Q: What does HSE06 hybrid DFT give for the point defect Ga(i) in InGaZnO4 in P2/m (Ga and Zn ordered in rows, charge +2, spin 1/2, about Cs symmetry, nucleus: Ga with 5 O at 1.86 to 2.03 Å, 4.85 Å from the atom with the most spin) (remark: this charge is never the stable one; the isotropic part lacks core polarization)?
A: The Fermi contact term for ⁶⁹Ga is 44.6 MHz and the dipolar hyperfine coupling T(⁶⁹Ga) (A∥ = A_iso + 2T) is 1.06 MHz.

Task: estimate the optB88-vdW//r2SCAN+rVV10 result for the reaction MoOCl4 → MoOCl3* + Cl* at a full inhibitor layer of bis(dimethylamino)dimethylsilane (bound by SiMe2(NMe2)2 → SiC4H12N* + C2H6N*; 1.3 per nm²) on clean W(110) (1.48 nm² of surface per supercell) (remark: not checked against measurements; other bonds change too).
Answer: reaction energy from the separated reactants to the adsorbed products -4.81 eV

Task: estimate the HSE06 (partly with r2SCAN force constants) + T-matrix and Boltzmann transport result for As on Zn's site in wurtzite ZnO in P63mc (charge +1, no free-carrier scattering, averaged over directions) (remark: the same calculation in r2SCAN missed its lab check on dopants that give free carriers; the defect's scattering is probably a little low).
Answer: κL at 300 K with 1 × 10¹⁷ defects/cm³ 54.0 W m⁻¹ K⁻¹, phonon thermal conductivity at 300 K and a defect density of 1 × 10¹⁸ cm⁻³ 53.1 W m⁻¹ K⁻¹, κ_lat(300 K) at a defect concentration of 1×10¹⁹ cm⁻³ 46.2 W m⁻¹ K⁻¹, κ_latt(300 K) at a defect concentration of 1×10²⁰ cm⁻³ 25.8 W m⁻¹ K⁻¹ and lattice thermal conductivity at 300 K for a defect concentration of 1 × 10²¹ cm⁻³ 8.58 W m⁻¹ K⁻¹

Task: estimate the r2SCAN meta-GGA result for tetragonal (P42/nmc) Hf0.5Zr0.5O2 with Gd on 3.12% of the cation sites, Ga on 3.12% of the cation sites and compensating vacancies on 1.56% of the O sites (stress-free, one quasi-random Hf15Zr15GdGaO63 cell) (remark: not checked against measurements; the tetragonal cell is distorted, and is tetragonal only on average).
Answer: tr(ε∞)/3 4.82

Q: What does r2SCAN meta-GGA give for the point defect Cu(Hf) in HfZrO4 in Pc (total magnetic moment 3 μB for q = +2 and 4 μB for q = +1, metastable configuration at q = +1) (remark: the same atoms are lower as another defect; one charge is never the lowest (negative U); a lower electronic state was found; one charge would lose its carrier to a band; one vibration describes it poorly; such values missed their lab check)?
A: The 1D effective phonon energy ħΩ, charge +2, +2/+1 CCD is 26 meV, the Huang–Rhys factor in charge state +1, starting from the geometry of charge state +2 is 47, the 1D effective phonon energy ħΩ, charge +1, +2/+1 CCD is 33 meV and the PL band width W(0 K) for electron capture by the +2 state is 0.40 eV.

Q: What does CCSD(T)//ωB97X-D3(BJ) give for the appearance of I⁺ from gaseous GeBrI3 under electron impact (co-products: GeBrI2 + 2 e⁻) (remark: not checked against measurements)?
A: The thermochemical threshold Eth(0 K) is 12.56 eV.

Task: estimate the r2SCAN meta-GGA result for CaF2 in Fm-3m (cubic fluorite, shear plane (001), shear direction [110], all other σij = 0).
Answer: volumetric strain at a shear strain of 1.4% 0.0 %, volumetric strain at a shear strain of 3.5% 0.1 %, volumetric strain at a shear strain of 7% 0.2 %, volumetric strain at a shear strain of 10.5% 0.5 %, volumetric strain at a shear strain of 14% 0.8 % and volumetric strain at a shear strain of 17.5% 1.3 %

Task: estimate the a mean-field microkinetic model on RPBE//rev-vdW-DF2 (worse than guessing on published processes) result for thermal (plasma-free) ALD of Mo on Mo(110), Mo(CH2CHCH2)4 + O2 chemistry (doses: 10 Pa for 2 s then 100 Pa for 10 s, with 5 s purges) (remark: this model missed its lab check; the precursor already loosens a ligand as it lands; the model has no sink for the precursor's carbon, so any that stays limits growth; saturation is unsure, as dense layers rebuild the surface; self-limited growth).
Answer: net growth per cycle (GPC) of Mo at 400 °C 0.92 atoms/nm²

Q: What does r2SCAN on HSE06 geometries give for interstitial C next to interstitial H in C in Fd-3m (charge 0, spin 1/2, about Cs symmetry, nucleus: C with 4 C at 1.50 to 1.56 Å, 2.21 Å from the atom with the most spin, mean of 2 alike) (remark: in a test radical the isotropic part was over 25% off the all-electron value)?
A: The isotropic ¹³C hyperfine coupling constant is 42.6 MHz and the ¹³C anisotropic hyperfine parameter b (A∥ = a + 2b) is 3.69 MHz.

Task: estimate the RPBE//rev-vdW-DF2 result for an adlayer of CH on Si-terminated MnP-type RhSi(011) (axes b < a < c) (1.58 nm² cell) (remark: not checked against measurements; the surface itself rearranges).
Answer: adlayer formation energy per adsorbate at 12.0/nm², with gaseous CH4 and H2 as reference states 2.52 eV and adlayer formation energy per adsorbate at 12.6/nm², with gaseous CH4 and H2 as reference states 2.63 eV

Q: What does ωB97X-D3(BJ) give for the gas-phase protolysis ScCl3 + N2H4 → Sc(NH2NH)Cl2 + HCl?
A: The activation entropy at 298 K and 1 bar relative to the separated reactants on the singlet surface is -154.7 J/(mol K) and the vibrational zero-point component of Δ‡H on the singlet PES referenced to the separated reactants is -7.8 kJ mol⁻¹.

Task: estimate the r2SCAN+rVV10 result for the reaction Ru(EtCp)(NC4H4) → Ru(EtCp)* + NC4H4* (Ru(EtCp)(NC4H4) = (ethylcyclopentadienyl)(pyrrolyl)ruthenium) on clean Cu(111) (0.88 nm² of surface per supercell) (remark: this method missed its lab check on barriers; a lower, reacted state exists; crowded by its periodic images).
Answer: activation energy from the adsorbed state 1.33 eV

Q: What does transition-state theory on HSE06-D3(BJ)//r2SCAN+rVV10 give for the reaction [C2H3O2]* + Ru(tmm)(CO)3 → [C2H3O2]Ru(tmm)(CO)2* + CO (Ru(tmm)(CO)3 = tricarbonyl(trimethylenemethane)ruthenium) at a full inhibitor layer of acetic acid (bound by AcOH + OH* → C2H3O2* + H2O; 5.4 per nm²), less one molecule per cell, on a-Al2O3 (7.2 OH/nm²) (10 Pa gas pressure, 1.11 nm² cell) (remark: not checked against measurements; an unconfirmed saddle; one patch of a glass that a learned potential made; the reference layer relaxed to a lower form; the slab has a lower form; with estimated vibrations)?
A: The activation energy of the reaction from the adsorbed state, from the local Arrhenius slope at 250 °C is 1.88 eV, the log10 of the first-order rate constant for reaction of the adsorbed species, in s⁻¹, at 250 °C is -6.1, the log10 of the reverse rate constant in s⁻¹ at 250 °C is 5.1 and the log10 γ (γ = reaction probability per collision) at 250 °C is -18.9.

Task: estimate the rev-vdW-DF2 result for the reaction Ni(dmap)* + O* → Ni(CH3N(CH2)CH2CH(CH3)O)* + OH* on Ni(111) (dmap: 1-dimethylamino-2-propoxide).
Answer: TS C···H distance (bond cleavage) 1.49 Å, transition-state H–O distance for the bond being formed 1.18 Å, abs(ν_imag) at the TS, rigid slab 1387 cm-1, net adsorbate charge at the transition state from Bader analysis -0.70 e and E_ZPE(TS) − E_ZPE(IS) -0.21 eV

Task: estimate the PBEsol ΔSCF on r2SCAN+rVV10 geometries result for a surface Ni atom (bonded to 4 Si, and to C and Ga of the adsorbate; 0.5 Å above the adsorbate-free surface's top heavy atom) beside intact adsorbed GaMe3 on bare NiSi(010), in the setting Pnma, whose b is the shortest axis (coverage 0.89 per nm²) (remark: its lab check passed, but had no case like this; the thin slab distorts; the surface is metastable, as it has a lower form; its calibration, in a metal, may not carry over; at best metastable, as a reacted form is lower).
Answer: BE(Ni 2p3/2) relative to the Fermi edge with single-line experimental calibration 853.02 eV

Q: What does harmonic transition-state theory on RPBE//rev-vdW-DF2 give for the reaction Ni(acac)* → Ni* + acac* on Al/Ni-terminated NiAl(110) (acac: acetylacetonate)?
A: The 200 °C forward rate constant, log10(k/s⁻¹) is 3.3, the 300 °C forward rate constant, log10(k/s⁻¹) is 5.0, the 400 °C forward rate constant, log10(k/s⁻¹) is 6.2 and the log10 kb (s⁻¹ per site, unit coverages) at 300 °C is 8.7.

Task: estimate the optB88-vdW//rev-vdW-DF2 result for Al(hfac)(CH3)2 adsorbed on Rh(111) (hfac: hexafluoroacetylacetonate) (remark: the same calculation in rev-vdW-DF2 missed its lab check; a bond is so stretched that an adsorbate may be little more than its pieces; some starts fell apart, so it may be short-lived).
Answer: adsorption energy (negative values indicate binding) -2.55 eV and formation energy relative to Al(s), CH4(g), H2O(g), HF(g) and H2(g) 6.11 eV

Task: estimate the RPBE on rescaled PBEsol geometries result for the ledge along [011] on the (100) surface terminated by the Al layer of RuAl in Pm-3m (unreconstructed, one layer high, from the vicinal (5 -1 1) surface with terraces 10.5 Å wide, second lowest-energy edge termination in PBEsol at midway chemical potentials, whose least coordinated atom is Al with 4 neighbours, with 1 more Al atom per period than the crystal and its terraces would have) (remark: the same calculation in r2SCAN+rVV10 missed its lab check).
Answer: step energy per repeat unit at the midpoint of the pure-element chemical potential limits 1751 meV, ledge energy per unit length at the centre of the chemical potential window set by the pure elements 410.0 meV/Å, E_step per period (Ru-rich, μ_Ru = μ of pure Ru) 2381 meV and E_step per period (Al-rich, μ_Al = μ of pure Al) 1122 meV

Task: estimate the r2SCAN+rVV10 result for monolayer GeSe in the SnS structure (at -1% biaxial strain, in a form with the polar displacement turned along the zigzag axis, on the polar form's lattice) (remark: not checked against measurements; the gap closes away from the polar form, so it's sensitive to the k-mesh).
Answer: energy measured from that of the polar phase 498.95 meV per 4-atom cell

Task: estimate the r2SCAN+rVV10 result for m-phase ZrO2 (P21/c) containing indium at 3.12% and tantalum at 3.12% of all cations (zero stress, one Zr30InTaO64 special quasirandom structure (SQS)).
Answer: average dynamical charge of In, Born (transverse) 3.71 e, average dynamical charge of Zr, Born (transverse) 5.30 e, average dynamical charge of Ta, Born (transverse) 6.29 e and average dynamical charge of O, Born (transverse) -2.64 e

Q: What does transition-state theory on optB88-vdW//r2SCAN+rVV10 give for the reaction Hf(NMe2)4 → C8H23HfN4* + H* (by C-H scission; Hf(NMe2)4 = tetrakis(dimethylamido)hafnium) at a full inhibitor layer of methanesulfonic acid (bound by MeSO3H → CH3SO3* + ½ H2; 5.7 per nm²) on clean Ru(0001) (10 Pa gas pressure, 1.57 nm² cell) (remark: not checked against measurements; a product has no bond to the surface, and might desorb; an inhibitor lifts off the surface, over an unknown barrier; assumes that the H is carried off; includes a rearrangement of the surface; the inhibitors move aside, over an unknown barrier; with estimated vibrations)?
A: The log10(r_net / s⁻¹) per site at 150 °C, competing reactions neglected is -3.1, the log10(r_net / s⁻¹) per site at 250 °C, competing reactions neglected is -3.8 and the log10(r_net / s⁻¹) per site at 350 °C, competing reactions neglected is -4.2.

Q: What does HSE06-D3(BJ)//r2SCAN+rVV10 give for the reaction [C11H19O2]* + Mo(CO)6 → [C11H19O2]Mo(CO)5* + CO at a full inhibitor layer of 2,2,6,6-tetramethyl-3,5-heptanedione (enol) (bound by Hthd + OH* → C11H19O2* + H2O; 1.4 per nm²) on a-SiO2 (4.1 OH/nm²) (1.45 nm² of surface per supercell) (remark: not checked against measurements; an unconfirmed saddle; one patch of a glass that a learned potential made; the reference layer relaxed to a lower form; the slab has a lower form)?
A: The ETS relative to the separated reactants is 1.52 eV and the activation energy from the adsorbed state is 2.11 eV.

Q: What does HSE06 on r2SCAN geometries give for a Ga atom (bonded to 4 O at 1.83 to 1.88 Å) in amorphous In-Ga-Zn oxide (In:Ga:Zn = 2:1:1) (defect-free, quenched sample 3) (remark: such values missed their lab check; a learned potential made the glass)?
A: The gallium-71 quadrupolar coupling C_Q is -14.3 MHz.

Task: estimate the r2SCAN molecular dynamics result for the recoil ejection of O from the surface of clean m-HfO2(-111) (one trajectory with 10.77 eV imparted along the outward normal to O lying 0.46 Å below the uppermost atom and held to the surface by 3 O-Hf bonds, 1.31 nm² surface cell at 0 K).
Answer: normal translational energy En of O at time 4.81 fs 9.59 eV, normal translational energy En of O at time 10.15 fs 6.87 eV, normal translational energy En of O at time 15.52 fs 4.47 eV, normal translational energy En of O at time 23.76 fs 2.64 eV, normal translational energy En of O at time 33.86 fs 1.93 eV and normal translational energy En of O at time 43.55 fs 1.48 eV

Task: estimate the DFT-LDA result for ZrO2 with the monoclinic P21/c structure, Mg acceptors on 3.12% of the cation sublattice, O-site vacancies (1.56%) providing charge compensation (on a (001) polar-phase template at -1% epitaxial strain, in its own energetically favored orientation, one Zr31MgO63 quasirandom configuration) (remark: not checked against measurements).
Answer: smallest of the three pseudocubic lattice parameters 4.964 Å, bpc (apc ≤ bpc ≤ cpc) 5.151 Å and maximum pseudocubic lattice parameter 5.287 Å

Q: What does transition-state theory on ωB97M-V//PBE0-D3(BJ) with Lindemann falloff give for the gas-phase reaction NH2CH2CH2NH2 → CH2CHNH2 + NH3 (remark: this method missed its lab check on main-group rates)?
A: The log10 k(T, p) in s⁻¹ for T = 300 °C, p = 100 Pa, bath gas N2 is -13.9.

Q: What does r2SCAN+rVV10//rev-vdW-DF2 give for the elementary step AlH3Cl* + RhCl2* → AlH2Cl* + RhHCl2* on Al/Rh-terminated RhAl(110) (remark: this method puts whole depositions too far uphill)?
A: The ΔE_rxn (species adsorbed separately) is -0.27 eV.

Task: estimate the RPBE//rev-vdW-DF2 result for the surface reaction CHNH_ads → CH_ads + NH_ads at the Al/Co-terminated (110) surface of CoAl.
Answer: energy barrier for the surface reaction from the adsorbed initial state 0.97 eV

Task: estimate the rev-vdW-DF2 result for the decomposition of chemisorbed or physisorbed CHCHCH to surface-bound CHCHC and H on Hf/N-terminated HfN(100) (remark: this method missed its lab check; the program warned about an electronic state; a much lower path may exist).
Answer: energy barrier for the surface reaction from the adsorbed initial state 1.49 eV

Task: estimate the HSE06 (partly with r2SCAN force constants) + T-matrix result for the point defect Sn(Si) in β-Si3N4 (-2 charge state, Sn relaxes to an interstitial-like position next to the vacated site) (remark: not checked against measurements; the defect's scattering is probably a little low; a weak resonance can come from the cell's size; this method makes the pure crystal's conductivity far too high).
Answer: ν_res for phonon scattering 3.2 THz

Task: estimate the ωB97M-V//ωB97X-D3(BJ) result for gaseous GeHI (name: iodogermylene).
Answer: Ge-centred 4p character of the orbital holding the additional electron in the structurally relaxed anion 91 %, I-centred 5p character of the orbital holding the additional electron in the structurally relaxed anion 8 % and RMS radius of the excess-electron orbital in the relaxed anion 2.0 Å

Q: What does ωB97M-V//ωB97X-D3(BJ) give for dissociative ionization of gaseous CF3CN to CF3⁺ + CN + 2e⁻ by electron impact (parent molecule: trifluoroacetonitrile)?
A: The thermochemical threshold Eth(0 K) is 14.02 eV.